Simulation summary

amorphous-phase InGaZnO4, O atom (bonded to 2 In and 1 Ga; 1.41 Å from the defect) at an O vacancy holding two H (charge +2; as one H on metal and a hydroxyl; the missing O was bonded to 3 In; nearest metals In at 2.0 Å, In at 2.1 Å, In at 2.3 Å, Zn at 3.1 Å and In at 3.2 Å) by LAK on r2SCAN geometries (remark: such values missed their lab check; a learned potential made the glass) => ¹⁷O C_Q 2.89 MHz